First-principles data

PBEsol predicts that Zn2HgCdSe3Te in P1 has a bulk modulus B0 of 54 GPa.
LDA gives Sc2NbB6 in P6/mmm a lowest ω_opt(Γ) (< 0 if imaginary) of 283.8 cm-1.